Simulation summary

Calculations on Hf4AgIn3 in I4/mmm (+2% biaxial strain in the (100) plane) with optB88-vdW yield a D(E) averaged from about 0.2 eV below to about 0.2 eV above E_F of 0.792 states/eV per atom.
Calculations on tetragonal Nb5Ge3 (under biaxial strain of +1% in the (100) plane, other dimensions fixed) with DFT-PBEsol yield a calculated E_g of 0.00 eV. In the lab, unstrained Nb5Ge3 (I4/mcm) shows a band gap of 0 eV (a metal, no gap).
With DFT-PBEsol, we obtain for rhombohedral BiIrF6 in R-3 a calculated smallest valence-to-conduction band gap at the same k-point of 1.703 eV.
With DFT (LDA), we obtain for monoclinic AgSeO3 in C2/m a heat of formation of -0.59 eV atom⁻¹.